Computed values

Calculations on Li on Ga's site next to Si on Ga's site in wurtzite GaN (P63mc) (charge 0, spin 1/2, about Cs symmetry, nucleus: Ga with 4 N at 1.93 to 1.95 Å, 1.94 Å from the atom with the most spin) with HSE06 yield a ⁶⁹Ga quadrupole coupling constant of 14.1 MHz, a nuclear quadrupole coupling asymmetry η of 0.07, an integrated spin magnetization in the atom's Voronoi volume of -0.004 electrons, a spin-up minus spin-down s occupation in the atom's PAW sphere of -0.005 electrons, a Np↑ − Np↓ in the atom's PAW sphere of -0.010 electrons and a d contribution to the site's PAW-sphere spin magnetisation of 0.009 electrons. Calculations on the titanium–beryllium complex (Ti_Ga–Be_Ga) in monoclinic Ga2O3 (charge +1, spin 1/2, on the Ga site with 4 O at a mean 1.84 Å and the Ga site with 6 O at a mean 2.00 Å, about Cs symmetry, nucleus: Ga with 4 O at 1.82 to 1.86 Å, 3.24 Å from the atom with the most spin) with HSE06 yield a ⁶⁹Ga quadrupole coupling constant of -16.4 MHz, a nuclear quadrupole coupling asymmetry η of 0.55 and an integrated spin magnetization in the atom's Voronoi volume of -0.001 electrons.